A missing N atom neighboring a Zr-for-Al substitution in w-aluminium nitride (charge -1, spin 1/2, about Cs symmetry, nucleus: N with 4 Al at 1.88 to 1.92 Å, 4.12 Å from the atom with the most spin, mean of 2 alike) was studied in DD-PBE0 on HSE06 geometries, where its isotropic ¹⁴N hyperfine coupling a equals 3.12 MHz, its axial ¹⁴N hyperfine coupling b (A∥ = a + 2b) equals 0.58 MHz, its quadrupole coupling eQVzz/h of ¹⁴N equals -0.13 MHz and its net spin on the atom (in its Voronoi cell) equals 0.011 electrons.
Within DD-PBE0 on HSE06 geometries, a F-for-N substitution neighboring a Ca-for-Ga substitution in wurtzite gallium mononitride (P63mc) (charge 0, spin 1/2, about C1 symmetry, nucleus: N with 4 Ga at 1.93 to 1.96 Å, 1.96 Å from the atom with the most spin, the higher in isotropic coupling's size of 2 such) (remark: this charge is never the stable one) is found to have an isotropic ¹⁴N hyperfine coupling a of 40.0 MHz, an axial ¹⁴N hyperfine coupling b (A∥ = a + 2b) of 4.23 MHz, a quadrupole coupling eQVzz/h of ¹⁴N of 0.14 MHz and a net spin on the atom (in its Voronoi cell) of 0.094 electrons.
Interstitial H neighboring a missing N atom in boron nitride (F-43m) (charge +1, spin 1/2, about C3v symmetry, nucleus: N with 4 B at 1.54 to 1.56 Å, 2.21 Å from the atom with the most spin, mean of 3 alike) was studied in r2SCAN on HSE06 geometries (remark: in a test radical the isotropic part was over 25% off the all-electron value), where its isotropic ¹⁴N hyperfine coupling a equals 4.82 MHz and its axial ¹⁴N hyperfine coupling b (A∥ = a + 2b) equals 1.03 MHz.